{"compound": "SiO2", "space_group": "P41212", "system": "α-cristobalite structure, in tension along [100], other stresses relaxed", "method": "r²SCAN", "true tensile stress (at 17.5% tensile strain) [GPa]": 20.1, "true tensile stress (at 20% tensile strain) [GPa]": 24.2, "true tensile stress (at 22.5% tensile strain) [GPa]": 28.4, "true tensile stress (at 25% tensile strain) [GPa]": 32.5, "true tensile stress (at 27.5% tensile strain) [GPa]": 36.6, "true tensile stress (at 30% tensile strain) [GPa]": 40.6}
{"compound": "GaAs", "space_group": "F4̄3m, cubic", "system": "ordered alloy with antimony at a site fraction x = 1/8 on the arsenic sublattice, neutral Ga8As7Sb cell of symmetry F-43m, in tension along [111], other stresses relaxed", "method": "RPBE", "true tensile stress (at 13.8% tensile strain) [GPa]": 8.88, "true tensile stress (at 15% tensile strain) [GPa]": 8.80, "true tensile stress (at 16.2% tensile strain) [GPa]": 8.45, "true tensile stress (at 17.5% tensile strain) [GPa]": 7.50}
{"compound": "CoSi", "space_group": "P213", "system": "B20 structure, in tension along [100], other stresses relaxed", "method": "PBEsol", "true tensile stress (at 15% tensile strain) [GPa]": 22.1, "true tensile stress (at 17.5% tensile strain) [GPa]": 23.4, "true tensile stress (at 20% tensile strain) [GPa]": 24.5, "true tensile stress (at 22.5% tensile strain) [GPa]": 25.2, "true tensile stress (at 25% tensile strain) [GPa]": 25.4, "true tensile stress (at 27.5% tensile strain) [GPa]": 25.0}
{"compound": "Cu", "space_group": "Fm3̄m, cubic", "system": "ordered alloy with ruthenium at a site fraction x = 1/16 on the copper sublattice, neutral Cu15Ru cell of symmetry Im-3m, in tension along [110], other stresses relaxed", "method": "r²SCAN", "remark": "run without spin, though a magnetic state lies lower at the highest stress", "true tensile stress (at 1% tensile strain) [GPa]": 1.41, "true tensile stress (at 2.5% tensile strain) [GPa]": 3.14, "true tensile stress (at 5% tensile strain) [GPa]": 4.84, "true tensile stress (at 6.2% tensile strain) [GPa]": 5.16, "true tensile stress (at 6.8% tensile strain) [GPa]": 5.20, "true tensile stress (at 7.5% tensile strain) [GPa]": 5.15}
{"compound": "Mo", "space_group": "Im-3m", "system": "ordered alloy with As on 1 of 16 Mo sites, neutral Mo15As cell of symmetry Pm-3m, in tension along [100], other stresses relaxed", "method": "r²SCAN", "true tensile stress (at 13.4% tensile strain) [GPa]": 24.9, "true tensile stress (at 15% tensile strain) [GPa]": 24.4, "true tensile stress (at 17.5% tensile strain) [GPa]": 20.7}
{"compound": "trigonal La₂O₃", "space_group": "P3̄m1, trigonal", "system": "A-type structure, in tension along [2-1-10], other stresses relaxed", "method": "RPBE", "remark": "past the first instability in r2SCAN", "true tensile stress (at 22.5% tensile strain) [GPa]": 10.8, "true tensile stress (at 25% tensile strain) [GPa]": 11.2, "true tensile stress (at 27.5% tensile strain) [GPa]": 11.5, "true tensile stress (at 30% tensile strain) [GPa]": 11.5, "true tensile stress (at 32.5% tensile strain) [GPa]": 11.2}
{"compound": "cubic AlAs", "space_group": "F4̄3m, cubic", "system": "under a constant hydrostatic pressure of 8 GPa, in tension along [100], other stresses relaxed, stress and strain counted from the hydrostatic state", "method": "PBEsol", "remark": "past the first instability in r2SCAN", "true tensile stress (at 22.5% tensile strain) [GPa]": 23.1, "true tensile stress (at 25% tensile strain) [GPa]": 24.9, "true tensile stress (at 27.5% tensile strain) [GPa]": 25.5, "true tensile stress (at 28.7% tensile strain) [GPa]": 25.4, "true tensile stress (at 30% tensile strain) [GPa]": 24.6}
{"compound": "GaN", "space_group": "P6₃mc, hexagonal", "system": "ordered alloy with silicon at a site fraction x = 1/8 on the gallium sublattice, wurtzite structure, neutral Ga7SiN8 cell of symmetry P3m1, in tension along [0001], other stresses relaxed", "method": "PBEsol", "true tensile stress (at 13.8% tensile strain) [GPa]": 23.6, "true tensile stress (at 15% tensile strain) [GPa]": 22.4}
{"compound": "cubic GaSb", "space_group": "F4̄3m, cubic", "system": "in tension along [110], other stresses relaxed", "method": "r²SCAN", "true tensile stress (at 25% tensile strain) [GPa]": 9.39, "true tensile stress (at 27.5% tensile strain) [GPa]": 9.20}
{"compound": "cubic ZrN", "space_group": "Fm3̄m, cubic", "system": "in uniaxial strain normal to (110), lateral lattice held", "method": "PBEsol", "true tensile stress (at 1.2% tensile strain) [GPa]": 5.42, "true tensile stress (at 3% tensile strain) [GPa]": 12.8, "true tensile stress (at 6% tensile strain) [GPa]": 23.3, "true tensile stress (at 9% tensile strain) [GPa]": 31.6, "true tensile stress (at 12% tensile strain) [GPa]": 38.1, "true tensile stress (at 15% tensile strain) [GPa]": 42.9}
{"compound": "cubic Ru", "space_group": "Fm3̄m, cubic", "system": "under a constant hydrostatic tension of 2 GPa, in tension along [100], other stresses relaxed, stress and strain counted from the hydrostatic state", "method": "RPBE", "true tensile stress (at 1% tensile strain) [GPa]": 2.96, "true tensile stress (at 2.5% tensile strain) [GPa]": 7.26, "true tensile stress (at 5% tensile strain) [GPa]": 14.6}